Relaxed structures from a DFT study of the aqueous cleavage of the Si-H bond of SiH2(GeH3)-H (a cluster model of SiGe) by HF with H3O⁺; 3 further explicit waters, its parts already together

They can include metastable forms and fragments. Learned potentials proposed many of the starting structures.

The reactants' complex (1 F, 1 Ge, 16 H, 4 O and 1 Si atoms, charge +1, singlet), relaxed in B3LYP-D4 in a continuum of water:
23
pbc="F F F"
Ge 1.739 0.651 -2.318
Si -0.64 0.567 -2.101
H -1.027 -0.238 -0.917
F -2.573 -0.524 1.925
O -1.266 -2.354 1.191
O 1.259 -1.48 0.86
O 1.033 1.155 1.459
O -1.339 1.691 1.703
H 2.349 -0.748 -2.086
H 2.358 1.618 -1.287
H 2.148 1.13 -3.726
H -1.243 -0.051 -3.311
H -1.194 1.938 -1.944
H -1.982 -1.357 1.576
H -0.326 -2.06 1.034
H -1.852 0.823 1.773
H -1.593 -2.683 0.337
H 1.889 -1.941 1.44
H 1.602 -1.61 -0.041
H 1.146 0.196 1.221
H 1.445 1.657 0.736
H -1.668 2.161 0.916
H -0.264 1.456 1.559

The products' complex (1 F, 1 Ge, 16 H, 4 O and 1 Si atoms, charge +1, singlet), relaxed in B3LYP-D4 in a continuum of water:
23
pbc="F F F"
Ge 0.134 -1.897 1.178
Si -1.136 -0.104 2.122
H -0.543 3.173 0.158
F -0.763 -0.136 3.734
O 0.483 0.656 -1.622
O 2.023 1.484 0.259
O -1.835 0.214 -0.543
O 1.434 -1.581 -2.463
H -0.462 -2.388 -0.154
H 1.595 -1.469 0.933
H 0.145 -3.078 2.172
H -2.601 -0.306 2.094
H -0.746 1.257 1.703
H -0.454 3.752 -0.329
H 1.093 0.981 -0.863
H 0.849 -0.237 -1.967
H -0.439 0.485 -1.229
H 2.188 0.749 0.873
H 1.551 2.149 0.787
H -2.288 -0.563 -0.909
H -2.463 0.949 -0.642
H 1.168 -1.792 -3.373
H 1.069 -2.299 -1.919
